V4AuCuC2 [P-6m2] by DFT-HSE06 (remark: doubtful: it includes the strain energy of another functional's geometry) -> formation energy from the elements -0.37 eV per atom
Mg5LaAg4 [P4/mmm], neutral silver-site vacancy (V_Ag) (site 1 of 2), supercell size: 40 atoms by DFT-r2SCAN -> average outward breathing displacement of the defect's nearest neighbours -0.067 Å, greatest distance moved by any host atom 0.158 Å
MgPd2Ag6 [C2/m], (001) surface, 18.0 Å film by DFT-r2SCAN -> work function Φ 4.32 eV
HfS2Br2, tellurium substituting for sulfur (Te_S) (site 2 of 2) in a sheet, 1 out of 12 by DFT-PBEsol -> energy of substitution 0.96 eV
Sr4BiP2 [I-42d] by SG4 (remark: doubtful: it includes the strain energy of another functional's geometry) -> formation energy from the elements -0.90 eV per atom
Pd4Au2Cu5(100) [C2/m], slab thickness = 12.8 Å by optB88-vdW (remark: doubtful: it includes the strain energy of another functional's geometry) -> γ_surf 1.82 J m⁻²
Ga2S2Te [Cc] by DFT (LDA) (remark: doubtful: it includes the strain energy of another functional's geometry) -> formation energy from the elements -0.59 eV per atom
MgZr3N [Cmcm], neutral zirconium-on-magnesium antisite (Zr_Mg), supercell size: 30 atoms by OFR2 -> DOS within ~0.4 eV of E_F 0.675 states/eV per atom
KPdH [Cmcm] by DFT-HSE06 -> calculated maximum bandgap in the neighbourhood of the Fermi energy 1.721 eV, calculated HOMO-LUMO energy gap ΔE_HL 1.721 eV
YCo4Ni8 [C2/m], neutral cobalt-site vacancy (V_Co), supercell size: 26 atoms, reference: pure elements by DFT-PBEsol -> formation energy E_f 1.25 eV
HMnCl3 [P-1], sheet, 2 layers by HISS (remark: not the ground state) -> maximum local spin moment 4.621 Bohr magnetons
Y5CuGa4(110) [P4/mmm], slab thickness = 4.9 Å by DFT-r2SCAN -> work function Φ 3.18 eV
ScRhCoIn [F-43m], neutral Sc vacancy, 32-atom cell by HSE12 -> DOS within ~0.4 eV of E_F 0.218 states/eV per atom
ZrCo2P2 [I4/mmm] by DFT-r2SCAN -> net magnetization 0.25 μB per atom
Ag5Al [Cmmm], neutral silver-site vacancy (V_Ag) (site 2 of 3), supercell size: 36 atoms by BEEF-vdW -> DOS within ~0.4 eV of E_F 0.302 states/eV per atom
CsPdCl3 [Ibam], Cu substituting for Pd, 1 in 8 by DFT-r2SCAN -> total spin moment m_s of the cell 1 Bohr magnetons, maximum local spin moment 0.559 Bohr magnetons
Pb7S4Se3 [C2/m], neutral Se-on-Pb antisite (site 4 of 4), 42-atom cell by HSEsol -> calculated maximum bandgap in the neighbourhood of the Fermi energy 0.864 eV, calculated HOMO-LUMO energy gap ΔE_HL 0.864 eV
CaIrCoSi2 [I-4m2] by DFT-PBEsol -> formation energy from the elements -0.81 eV per atom
AgTlSn2Cl6 [P1], neutral silver-on-tin antisite (Ag_Sn) (6-fold site), supercell size: 30 atoms by DFT-HSE06 (remark: doubtful: a missing or small moment may come from starting with too little spin, or none) -> calculated maximum bandgap in the neighbourhood of the Fermi energy 3.107 eV, calculated HOMO-LUMO energy gap ΔE_HL 0.000 eV
TaNbCo3Cu [R3m], hafnium substituting for tantalum (Hf_Ta), 1 out of 4 by PET-OMat-S (machine-learned potential) -> energy of substitution -0.55 eV
Ti3VMoC5 [Cm] by PET-OMAD-S (machine-learned potential) -> G_H 157.1 GPa, aggregate Young's modulus Y (VRH) 394.6 GPa, Γ-point frequency of the computational cell's topmost phonon branch 664.5 cm^-1, energy of mixing ΔE_mix (reference states: Ti3V2C5 and Ti3Mo2C5, both in space group C2/m) -3.736 meV per atom, Poisson's ratio from the Hill-averaged bulk and shear moduli 0.256, longitudinal acoustic velocity (polycrystalline average) 8.921 km s⁻¹
Rh4Cu [R-3m] by DFT-r2SCAN -> DOS within ~0.2 eV of E_F 1.141 states/eV per atom
Zr2N(001) [I4_1/amd], slab thickness = 11.9 Å by DFT-PBEsol -> work function Φ 3.26 eV
ordered W0.5Mo0.5SiC2(11-20) [P3m1], slab thickness = 4.6 Å by DFT-PBEsol -> γ_surf 2.23 J m⁻²